Calculated properties

orthorhombic BaCuF$_5$ (space group Immm) by r2SCAN => frequency of the most intense IR-active phonon 645 cm-1, infrared intensity I$_{IR}$ of the strongest IR-active phonon 256 km/mol, ΣI_IR 1155 km/mol, highest infrared-active longitudinal optical mode frequency 678 cm-1
rhombohedral Ba$_3$SrMg$_2$Te$_2$O$_{12}$ (space group R3m) by r2SCAN => frequency of the most intense IR-active phonon 643 cm-1, infrared intensity I$_{IR}$ of the strongest IR-active phonon 2497 km/mol, ΣI_IR 13277 km/mol, highest infrared-active longitudinal optical mode frequency 747 cm-1
rhombohedral Cs$_3$(B$_{12}$H$_{12}$)Cl (space group R-3m) by r2SCAN => frequency of the most intense IR-active phonon 2548 cm-1, infrared intensity I$_{IR}$ of the strongest IR-active phonon 1996 km/mol, ΣI_IR 5039 km/mol, highest infrared-active longitudinal optical mode frequency 2597 cm-1
BaH2 (space group Pnma) by r2SCAN => frequency of the most intense IR-active phonon 526 cm-1, infrared intensity I$_{IR}$ of the strongest IR-active phonon 1700 km/mol, ΣI_IR 6760 km/mol, highest infrared-active longitudinal optical mode frequency 1027 cm-1